formula  case  method  remark  result
bare Cu(111) surface  reaction [CH3O3S]* + Ru(EtCp)2 → EtCp* + [CH3O3S]Ru(EtCp) (Ru(EtCp)2 = bis(ethylcyclopentadienyl)ruthenium) at a full inhibitor layer of methanesulfonic acid (bound by MeSO3H → CH3SO3* + ½ H2; 5.4 per nm²), 1.48 nm² cell  r²SCAN+rVV10  not checked against measurements; a higher saddle may lie on the way; a surface atom is drawn up, over an unknown barrier; an inhibitor lifts off the surface, over an unknown barrier; from a constrained structure, not a true saddle; the reference layer relaxed to a lower form; the true top may be higher  E_TS relative to the separated reactants 3.54 eV; energy barrier with respect to the adsorbed state 4.20 eV
La2Si2O7 (amorphous)  reaction La-O + H2O → La-OH + H-O of one molecule with one La-O bond, at one 2.64 Å bond picked as typical, with the attacked La bonded to 8 O, and the leaving O to 1 Si and 3 La at angles of 94°, 98° and 113° to the bond  r²SCAN on r²SCAN+rVV10 geometries  barely checked against measurements; a learned potential made the glass; other bonds change too; probably about 0.2 eV too low, to judge by coupled cluster on molecules; the search is unsure in glasses with a metal; the attacked bond doesn't fully break; a higher saddle may lie on the way  E_TS (vs. free gas + empty glass) 0.57 eV; activation energy E_a from the lowest-energy pre-reaction state at the bond 1.26 eV
pristine TiN(100)  reaction [C4H7O]* + Ru(tmm)(CO)3 → [C4H7O]Ru(tmm)(CO)2* + CO (Ru(tmm)(CO)3 = tricarbonyl(trimethylenemethane)ruthenium) at a full inhibitor layer of butanal (bound by butanal → C4H7O* + ½ H2; 5.6 per nm²), 1.78 nm² cell  rev-vdW-DF2//r²SCAN+rVV10  not checked against measurements; an unconfirmed saddle  E_TS relative to the separated reactants 2.76 eV
bare Ru(0001)  reaction Ru(tmm)(CO)3 → Ru(tmm)(CO)2* + CO* (Ru(tmm)(CO)3 = tricarbonyl(trimethylenemethane)ruthenium) at a full inhibitor layer of 3-hexyne (bound by hexyne → C6H9* + ½ H2; 3.2 per nm²), 1.57 nm² cell  optB88-vdW//r²SCAN+rVV10  not checked against measurements  E_TS relative to the separated reactants 1.39 eV; energy barrier with respect to the adsorbed state 1.92 eV; transition-state energy difference between the inhibited and uninhibited surfaces (inhibited − uninhibited, each at its best site) 4.54 eV; ΔE, separated reactants → adsorbed products -0.33 eV
amorphous HfSiO4  reaction Hf-O + HCl → Hf-Cl + H-O of one molecule with one Hf-O bond, at one 2.11 Å bond picked as typical, with the attacked Hf bonded to 6 O, and the leaving O to 1 Si and 2 Hf at angles of 92° and 135° to the bond  rev-vdW-DF2 on r²SCAN+rVV10 geometries  barely checked against measurements; a learned potential made the glass; probably about 0.2 eV too low, to judge by coupled cluster on molecules; the search is unsure in glasses with a metal; the attacked bond doesn't fully break  E_TS (vs. free gas + empty glass) 1.14 eV; activation energy E_a from the lowest-energy pre-reaction state at the bond 0.07 eV
amorphous SiO2 with 4.1×10¹⁴ OH/cm²  reaction O-H* + CoCp2 → O-Co(C5H5)* + CpH (CoCp2 = bis(cyclopentadienyl)cobalt) at a full inhibitor layer of acetic acid (bound by AcOH + OH* → C2H3O2* + H2O; 3.4 per nm²), less one molecule per cell,, 1.45 nm² cell  optB88-vdW//r²SCAN+rVV10  not checked against measurements; one patch of a glass that a learned potential made; the slab has a lower form  E_TS relative to the separated reactants 0.69 eV; energy barrier with respect to the adsorbed state 1.53 eV; transition-state energy difference between the inhibited and uninhibited surfaces (inhibited − uninhibited, each at its best site) 0.95 eV; ΔE, separated reactants → adsorbed products -0.29 eV
clean C54-TiSi2(001)  reaction [C6H6N]* + Ru(tmm)(CO)3 → [C6H6N]Ru(tmm)(CO)2* + CO (Ru(tmm)(CO)3 = tricarbonyl(trimethylenemethane)ruthenium) at a full inhibitor layer of aniline (bound by aniline → C6H6N* + H*; 4.5 per nm²), 1.57 nm² cell  optB88-vdW//r²SCAN+rVV10  not checked against measurements; from a constrained structure, not a true saddle; the slab has a lower form  E_TS relative to the separated reactants 5.76 eV; energy barrier with respect to the adsorbed state 6.29 eV
amorphous Al2O3 with 7.2 OH per nm²  reaction Mo(MeCp)(CO)2(NO) → Mo(MeCp)(CO)(NO)* + CO (Mo(MeCp)(CO)2(NO) = dicarbonyl(methylcyclopentadienyl)(nitrosyl)molybdenum) at a full inhibitor layer of (dimethylamino)trimethylsilane (bound by SiMe3(NMe2) + H* → SiC3H9* + C2H7N; 2.7 per nm²), less one molecule per cell,, 1.11 nm² cell  HSE06-D3(BJ)//r²SCAN+rVV10  not checked against measurements; from a constrained structure, not a true saddle; one patch of a glass that a learned potential made; the slab has a lower form; the true top may be higher  E_TS relative to the separated reactants -0.07 eV; energy barrier with respect to the adsorbed state 0.86 eV; transition-state energy difference between the inhibited and uninhibited surfaces (inhibited − uninhibited, each at its best site) -0.19 eV